We ran PBEsol on rescaled r2SCAN geometries on (111) cleavage through a layer of substitutional Pt on Al sites in Al (aluminium) in No. 225 (3.63 Pt per nm² or 1 per 4 primitive cells of the plane, neutral cell, cut between atomic planes 2.30 Å apart) (remark: the same calculation in r2SCAN missed its lab check) and found that its change in relaxed work of separation per Pt atom (bulk-to-surface segregation energy, negative if embrittling) is 0.07 eV and its relative change in relaxed cleavage energy compared with the pristine crystal is 1.9 %.